{"formula": "monoclinic Ba2ZnSn(010) surface", "sg": "P21/m, #11", "case": "t_film = 7.2 Å", "xc": "r2SCAN+SOC", "remark": "doubtful: it includes the strain energy of another functional's geometry", "surface energy [J m-2]": 0.6}
{"formula": "KLi2AsBr6", "sg": "R-3", "case": "(11-20) surface, 13.4 Å film", "xc": "PBEsol", "VBM depth below vacuum [eV]": 6.7}
{"formula": "CuInS2", "sg": "Pnma", "case": "(010) surface, 9.5 Å film", "xc": "BLYP", "electron affinity [eV]": 4.4, "experiment": "CuInS2 (chalcopyrite, I-42d): electron affinity 4.04 eV"}
{"formula": "Ti10Ge3Si3", "sg": "P-62m", "case": "neutral Ti vacancy (5-fold site), 32-atom cell, from the pure elements", "xc": "PBEsol", "E_form [eV]": 3.4}
{"formula": "Sr2Ag2NiO2Se2", "sg": "I4/mmm", "case": "(100) surface, 4.0 Å film", "xc": "PBEsol+SOC", "magnetic moment [μB/atom]": 0.2}
{"formula": "Ba5SrO6", "sg": "C2/m", "xc": "HSE06", "enthalpy of formation [eV per atom]": -2.6}
{"formula": "HfO2", "case": "film with its surfaces parallel to the (100) planes, ca. 7 Å thick", "xc": "PBEsol", "electron affinity [eV]": 2.1}
{"formula": "cubic Ni3ZnC", "sg": "Pm-3m, #221", "case": "Al replacing Zn, on 1 of 8 sublattice sites", "xc": "r²SCAN", "a-axis length [Å]": 3.733, "average of the 12 shortest interatomic distances from the doping site [Å]": 2.575, "volume change per atom [%]": 0.128}
{"formula": "orthorhombic MgCdO2", "sg": "Pmmn, #59", "case": "neutral O vacancy (next to 4 Cd and 2 Mg), 32-site supercell", "xc": "HSE06", "average outward displacement of the defect's nearest neighbors [Å]": -0.035, "largest host-atom relaxation distance [Å]": 0.180}
{"formula": "SrAuSi", "sg": "P-6m2", "case": "Sn substituting for Si, 1 in 8", "xc": "r²SCAN", "a-axis length [Å]": 4.338, "unit-cell parameter c [Å]": 4.614, "average of the 3 shortest interatomic distances from the doping site [Å]": 2.709, "volume change per atom [%]": 1.964}
{"formula": "cubic MgNi2Sb(110) surface", "sg": "Fm-3m, #225", "case": "t_film = 8.6 Å", "xc": "LDA", "remark": "doubtful: it includes the strain energy of another functional's geometry", "surface energy [J m-2]": 1.0}
{"formula": "HfZrMoZn", "sg": "P4mm", "case": "(110) surface, 9.5 Å film", "xc": "HSE06", "remark": "doubtful: it includes the strain energy of another functional's geometry", "surface energy [J m-2]": 2.1}
{"formula": "RbLiCl2", "sg": "P4/nmm", "case": "neutral Rb vacancy, 32-atom cell, from the pure elements", "xc": "SevenNet-0 (machine-learned potential)", "E_form [eV]": 3.4}
{"formula": "SrRuGe3", "sg": "P63/mmc", "case": "(11-20) surface, 9.2 Å film", "xc": "rev-vdW-DF2", "remark": "doubtful: it includes the strain energy of another functional's geometry", "surface energy [J m-2]": 1.1}
{"formula": "orthorhombic Ge3Sn2Pb3", "sg": "Fmm2, #42", "xc": "r²SCAN", "remark": "doubtful: the cell and its end members may not have kept one structure", "ΔE_mix vs. Fmm2 Ge3Sn5 and Fmm2 Ge3Pb5 [meV atom⁻¹]": 18.64}
{"formula": "Mo3Pt2Cu3", "sg": "P-4m2", "case": "Ga substituting for Pt (next to 8 Cu and 4 Mo), 1 in 8", "xc": "HSE06", "near-Fermi-level density of states (DOS, window half-width ≈ 0.4 eV) [states/eV per atom]": 0.414}
{"formula": "monoclinic Cs4HClBr2", "sg": "P2/m, #10", "case": "Te replacing Br (site 2 of 2), on 1 of 8 sublattice sites", "xc": "HSE06", "a-axis length [Å]": 8.628, "lattice parameter b [Å]": 5.039, "unit-cell parameter c [Å]": 8.771, "average of the 6 shortest interatomic distances from the doping site [Å]": 3.838, "volume change per atom [%]": 1.156}
{"formula": "L12 Pt3In", "case": "Ca replacing In, on 1 of 8 sublattice sites", "xc": "optB88-vdW", "near-Fermi-level density of states (DOS, window half-width ≈ 0.4 eV) [states/eV per atom]": 0.724}
{"formula": "rhombohedral Mg2Cd3Se3Te2(11-20) surface", "sg": "R3m, #160", "case": "t_film = 6.6 Å", "xc": "HISS", "VBM depth below vacuum [eV]": 6.3}
{"formula": "tetragonal CaNiSb2(100) surface", "sg": "P4/nmm, #129", "case": "t_film = 10.8 Å", "xc": "HISS", "remark": "doubtful", "near-Fermi-level density of states (DOS, window half-width ≈ 0.2 eV) [states/eV per atom]": 0.471}
{"formula": "tetragonal Ba2SrCa", "sg": "P4mm, #99", "case": "neutral Ba-on-Sr antisite, 32-site supercell", "xc": "r²SCAN", "average outward displacement of the defect's nearest neighbors [Å]": 0.022, "largest host-atom relaxation distance [Å]": 0.036}
{"formula": "cubic Zr6AuGa", "sg": "Pm-3, #200", "case": "neutral Zr-on-Au antisite, 32-site supercell", "xc": "r²SCAN", "average outward displacement of the defect's nearest neighbors [Å]": 0.024, "largest host-atom relaxation distance [Å]": 0.056}
{"formula": "orthorhombic NaLiAg4Cl6", "sg": "Cmmm, #65", "xc": "PBEsol", "K_0 [GPa]": 48}
{"formula": "monoclinic Pt4S2Se3Te3", "sg": "Cm, #8", "case": "atomically thin sheet, 1-layer-thick film", "xc": "rVV10", "enthalpy of formation [eV per atom]": -0.3}
{"formula": "trigonal SnGeSe3", "sg": "P-31m, #162", "case": "Al replacing Sn, on 1 of 6 sublattice sites", "xc": "LDA", "near-Fermi-level density of states (DOS, window half-width ≈ 0.4 eV) [states/eV per atom]": 0.313}
{"formula": "orthorhombic Sc2Cu2Sn", "sg": "Cmmm, #65", "xc": "PBEsol", "remark": "without LO-TO splitting", "maximum zone-center phonon frequency (no LO-TO splitting) [cm-1]": 236}
{"formula": "trigonal Nb2Sn2S7Se", "sg": "P3m1, #156", "case": "neutral S vacancy (site 6 of 7), 36-site supercell", "xc": "vdW-DF2", "near-Fermi-level density of states (DOS, window half-width ≈ 0.4 eV) [states/eV per atom]": 0.335}
{"formula": "hexagonal Hf4SiN3", "sg": "P63/mmc, #194", "case": "C replacing N (site 1 of 2), on 1 of 18 sublattice sites", "xc": "r2SCAN-L", "remark": "doubtful: the k-mesh, or the interpolation on it, may be too coarse", "near-Fermi-level density of states (DOS, window half-width ≈ 0.4 eV) [states/eV per atom]": 0.354}
{"formula": "tetragonal Ti2Ge", "sg": "P4/nmm, #129", "case": "Hf replacing Ti (5-fold site), on 1 of 16 sublattice sites", "xc": "PBEsol", "near-Fermi-level density of states (DOS, window half-width ≈ 0.4 eV) [states/eV per atom]": 0.867}
{"formula": "hcp Ru", "sg": "P63/mmc", "case": "(10-11) surface, 8.2 Å film", "xc": "PBEsol", "surface energy [J m-2]": 3.4}
{"formula": "trigonal Hf4TaSe10", "sg": "P-3m1, #164", "xc": "r2SCAN+D3(BJ)", "near-Fermi-level density of states (DOS, window half-width ≈ 0.4 eV) [states/eV per atom]": 0.191}
{"formula": "tetragonal Fe2Co", "sg": "I4/mmm, #139", "case": "neutral Co vacancy, 27-site supercell", "xc": "PBEsol+DMFT", "largest local d moment surviving at long times in the paramagnet [μ_B]": 2.287, "maximum instantaneous local moment of a d shell [μ_B]": 2.631}